r2SCAN+rVV10 predicts that the reaction P(SiH3)3(g) → P(SiH3)2* + SiH3* (dissociative adsorption; P(SiH3)2 goes to the Ge adatom and SiH3 to the Ge rest atom) at an adatom and the nearest rest atom (bare Ge and bare Ge) on bare Ge(111)-(2×2) surface with adatoms (1.66 nm² cell) (remark: this method missed its lab check on barriers) has an activation energy from the adsorbed state of 0.28 eV, an E_TS relative to separated reactants of -0.40 eV, a reverse barrier of 1.10 eV and an overall energy barrier (largest rise from any state to a later one) of 0.28 eV.
r2SCAN+rVV10 predicts that the reaction O-H* + InMe3 → O-InMe2* + CH4 (first ligand exchange) on rutile SnO2(110), hydroxylated with 4.7 terminal OH/nm² and 4.7 bridging OH/nm² (1.29 nm² cell) (remark: this method missed its lab check on barriers; other bonds change too; sensitive to the slab's thickness) has an activation energy from the adsorbed state of 0.20 eV, an E_TS relative to separated reactants of -0.69 eV, an E_a,rev (from adsorbed products) of 1.72 eV and a max(E_j − E_i) over all states i and later states j of the reaction path, including the desorbed state of 0.20 eV.
HSE06-D3(BJ)//r2SCAN+rVV10 gives the reaction O-H* + ZnEt2 → O-ZnEt* + C2H6 (first ligand exchange) on 4H-polytype SiC(0001) carrying one OH on every surface Si atom (0.98 nm² cell) (remark: r2SCAN+rVV10 missed its lab check on barriers; on the hexagonally stacked one of this polytype's two terraces) an activation energy from the adsorbed state of 0.57 eV, a TS energy relative to isolated reactants of 0.03 eV, an activation barrier for the reverse reaction, starting from the adsorbed products of 2.07 eV and an overall barrier E_b (biggest climb from any state to a downstream state, up to and including desorption) of 0.57 eV.
RPBE//r2SCAN+rVV10 predicts that the reaction Al(CH3)3(g) + H* → Al(CH3)2* + CH4(g) (exchange with a surface group; the molecule's C atom bonds to the surface group's H atom, and the rest of the molecule stays on the surface) at a surface N atom on H-covered InN(000-1) (H on three top atoms in four, 1.30 nm² cell) (remark: not checked against measurements) has an activation energy from the adsorbed state of 1.36 eV, an E_TS relative to separated reactants of 0.29 eV and an E_a,rev (from adsorbed products) of 0.76 eV.
r2SCAN+rVV10 predicts that the reaction H2(g) + Cl* → H* + HCl(g) (exchange with a surface group; the molecule's H atom bonds to the surface group's Cl atom, and the rest of the molecule stays on the surface) at a surface Al atom on AlSb (110) surface, otherwise clean (a neighbouring Sb bears H, 1.61 nm² cell) (remark: not checked against measurements) has a barrier height with respect to the start of the path of 1.78 eV, an E_TS relative to separated reactants of 1.67 eV and a max(E_j − E_i) over all states i and later states j of the reaction path, including the desorbed state of 1.78 eV.
RPBE//r2SCAN+rVV10 predicts that the etch step *AsH2 + *AsH → *As + AsH3(g) (AsH3 forming from AsH2 and a neighbouring AsH; once the site has reacted with 3 HBr) on clean (110) facet of In0.5Ga0.5As (1.46 nm² cell) (remark: not checked against measurements; a higher saddle may lie on the way; the alloy is an ordered stand-in; the initial surface may have a lower form) has a ΔE‡ of 1.59 eV.
ωB97M-V//r2SCAN+rVV10 gives the ligand transfer Cl* + Hdmae → dmae* + HCl (dmae = 2-dimethylaminoethoxide), which hands dmae to a top Mg atom (originally bonded to 5 Cl) on MgCl2(10-14) slab (1.56 nm² cell) (remark: r2SCAN+rVV10 missed its lab check on barriers; a lower path may exist) an activation energy from the adsorbed state of 1.49 eV, a transition state energy with respect to the separated reactants of -0.13 eV and a reverse activation barrier relative to the adsorbed products of 0.64 eV.
RPBE//r2SCAN+rVV10 predicts that the reaction N-SiH(NMe2)2* + N → N-SiH(NMe2)(NMeCH2)* + NH (hydrogen abstraction by a radical; following N-H* + SiH(NMe2)3 → N-SiH(NMe2)2* + HNMe2; the grafted Si is bonded to one NH of the surface) on β-Si3N4(0001) with 6.0 NH2 and 6.0 NH per nm² (1.50 nm² cell) (remark: not checked against measurements) has an activation energy from the adsorbed state of 0.37 eV, a TS energy relative to isolated reactants of 0.43 eV, an activation barrier for the reverse reaction, starting from the adsorbed products of 0.28 eV and an overall barrier E_b (biggest climb from any state to a downstream state, up to and including desorption) of 0.43 eV.
r2SCAN+rVV10 predicts that the reaction O-H* + (O)2AlMe* → (O)3Al* + CH4 (later ligand exchange; following O-H* + AlMe3 → O-AlMe2* + CH4 and then O-H* + O-AlMe2* → (O)2AlMe* + CH4; the grafted Al is bonded to two O and one OH of the surface) on hydroxylated (0001) surface of α-Al2O3 with a bridging OH density of 15.3 nm⁻² (1.37 nm² cell) (remark: this method missed its lab check on barriers) has a barrier height of 1.04 eV and an E_a,rev (from adsorbed products) of 1.10 eV.
rev-vdW-DF2 on r2SCAN+rVV10 geometries predicts that the reaction Al-O + NH3 → Al-NH2 + H-O of one molecule with one Al-O bond in LaAlO3 with an amorphous structure (at one 1.79 Å bond picked as typical, with the attacked Al bonded to 4 O, and the leaving O to 2 Al and 1 La at angles of 93° and 126° to the bond) (remark: barely checked against measurements; a learned potential made the glass; other bonds change too; probably about 0.2 eV too low, to judge by coupled cluster on molecules; the search is unsure in glasses with a metal; includes the molecule's move from another atom, where it may react more easily; the attacked bond doesn't fully break) has an activation barrier ΔE‡ referenced to the molecule's most stable precursor state at the bond of 1.25 eV.
r2SCAN+rVV10 predicts that the reaction La-O-H* + TiCl4 → La-O-TiCl3* + HCl (next cycle's ligand exchange; following O-H* + LaCp3 → O-La(C5H5)2* + CpH and then O-La(C5H5)2* + H2O → O-La(C5H5)(OH)* + CpH and then O-La(C5H5)(OH)* + H2O → O-La(OH)2* + CpH; the grafted La is bonded to two O and two OH of the surface) on OH-terminated α-cristobalite SiO2(101) with 4.9 OH nm⁻² as single silanols (1.63 nm² cell) (remark: this method missed its lab check on barriers; a lower path may exist; the starting surface has a lower form) has an activation energy from the adsorbed state of 0.74 eV, a TS energy relative to isolated reactants of -1.18 eV, an activation barrier for the reverse reaction, starting from the adsorbed products of 0.18 eV and an overall barrier E_b (biggest climb from any state to a downstream state, up to and including desorption) of 0.90 eV.
r2SCAN+rVV10 gives the reaction Zn-O + H2S → Zn-SH + H-O of one molecule with one Zn-O bond in amorphous InGaZnO4 (at one 1.97 Å bond picked for a low transition state and for a low product, with the attacked Zn bonded to 4 O, and the leaving O to 2 Zn and 2 In at angles of 84°, 113° and 166° to the bond) (remark: barely checked against measurements; a learned potential made the glass; other bonds change too; probably about 0.2 eV too low, to judge by coupled cluster on molecules; the search is unsure in glasses with a metal; includes the molecule's move from another atom, where it may react more easily; the attacked bond doesn't fully break) an activation barrier ΔE‡ referenced to the molecule's most stable precursor state at the bond of 0.19 eV.
rev-vdW-DF2//r2SCAN+rVV10 gives the reaction B(CH3)3(g) → B(CH3)2* + CH3* (dissociative adsorption) at neighbouring atoms of two dimers in one row (bare Si and bare Si) on otherwise H-saturated Si(001)(2×1) (2.36 nm² cell) (remark: r2SCAN+rVV10 missed its lab check on barriers) an activation energy from the adsorbed state of 0.26 eV, an E_TS relative to separated reactants of -0.46 eV, a reverse barrier of 1.83 eV and an overall energy barrier (largest rise from any state to a later one) of 0.26 eV.
r2SCAN+rVV10 predicts that the reaction GaCH3* → Ga* + CH3* (decomposition of an adsorbed fragment; the group's CH3 moves to a surface Ge atom that is two bonds from its site) bridging the two atoms of one dimer (Si and Si) on otherwise clean Si0.5Ge0.5(001)-2×1, strained to the lattice of Si (−2.0%) (2.36 nm² cell) (remark: this method missed its lab check on barriers; one random arrangement of the alloy; the surface rearranged as it relaxed) has a barrier height with respect to the start of the path of 0.97 eV and a reverse barrier of 1.56 eV.
r2SCAN+rVV10 predicts that the reaction AsH2C(CH3)3(g) → AsHC(CH3)3* + H* (dissociative adsorption) at two atoms of one trimer (bare As and bare As) on clean GaAs(111)B-2×2 (1.66 nm² cell) (remark: this method missed its lab check on barriers) has an activation energy from the adsorbed state of 1.95 eV, an E_TS relative to separated reactants of 1.53 eV, a reverse barrier of 1.97 eV and an overall energy barrier (largest rise from any state to a later one) of 1.95 eV.
r2SCAN on r2SCAN+rVV10 geometries gives the reaction Si-Si + HCl → Si-Cl + H-Si of one molecule with one Si-Si bond in H12Si108 model of a-Si:H with 10% H (at the bond with the lowest transition state found) (remark: barely checked against measurements; a learned potential made the glass; probably about 0.2 eV too low, to judge by coupled cluster on molecules; the molecule may have easier ways to react; the attacked bond doesn't fully break) an activation barrier ΔE‡ referenced to the molecule's most stable precursor state at the bond of 0.12 eV.